defect chalcopyrite HgAl2Se4 (I-4) was studied in r²SCAN, where its α_e equals 0.812, its electron polaron binding energy equals 17 meV, its electron effective mass including polaronic renormalisation equals 0.23 m_e and its average LO phonon energy equals 21 meV.

Within r2SCAN and r2SCAN+rVV10, SrGe2F6 (C2/m) is found to have a high-frequency dielectric constant of 2.60, an ε_ion of 4.42, a RI of 1.61, a birefringence of 0.150, a sub-bandgap reflectance of 0.055 and an electronic contribution to the polarizability of 12.0 Å³ per formula unit.